Simulation summary

CdAs2 (100) surface (I4122) by r2SCAN -> surface energy 0.54 J/m²